Formula  System  Functional  Isotropic ¹¹B hyperfine coupling a [MHz]  Axial ¹¹B hyperfine coupling b (A∥ = a + 2b) [MHz]  Quadrupole coupling eQVzz/h of ¹¹B [MHz]  Net spin on the atom (in its Voronoi cell) [electrons]
h-boron nitride  point defect v_{B}, at the measured lattice, charge -1, spin 1, about D3h symmetry, nucleus: B with 3 N at 1.44 to 1.45 Å, 3.77 Å from the atom with the most spin, mean of 6 alike  PBEsol on HSE06 geometries  2.71  0.49  3.42  0.004